{"formula": "P2Te5", "sg": "C2/m, No. 12", "xc": "rVV10", "bulk modulus [GPa]": 27}
{"formula": "CsInSe", "sg": "Cmcm, No. 63", "xc": "GGA-PBEsol", "bulk modulus [GPa]": 22}
{"formula": "Ga4AlPAs4", "sg": "R3m, No. 160", "xc": "PET-OMat-S+D3(BJ) (machine-learned potential)", "bulk modulus [GPa]": 70}
{"formula": "Ga5AlN6", "sg": "Cmmm", "xc": "HSE", "bulk modulus [GPa]": 256}
{"formula": "Ag3Sn", "sg": "Pm-3m, No. 221", "xc": "GGA-PBEsol", "bulk modulus [GPa]": 101}
{"formula": "Mg5HgO6", "sg": "Amm2, No. 38", "xc": "PET-MAD-S 1.6+D3(BJ) (machine-learned potential)", "bulk modulus [GPa]": 129}
{"formula": "Zr2Pd4ZnAl", "sg": "P-3m1, No. 164", "xc": "PET-OMat-S (machine-learned potential)", "bulk modulus [GPa]": 139}
{"formula": "NbGe2", "sg": "Fddd, No. 70", "xc": "HSE", "bulk modulus [GPa]": 155}
{"formula": "Sc2TaAsO8", "sg": "Cmmm, No. 65", "xc": "GGA-PBEsol", "bulk modulus [GPa]": 200}
{"formula": "ZrAuIn", "sg": "F-43m", "xc": "r²SCAN", "bulk modulus [GPa]": 119}
{"formula": "InAlSb2", "sg": "P2/m, No. 10", "xc": "GGA-PBEsol", "bulk modulus [GPa]": 56}
{"formula": "VInO2", "sg": "R-3m, No. 166", "xc": "GGA-PBEsol", "bulk modulus [GPa]": 105}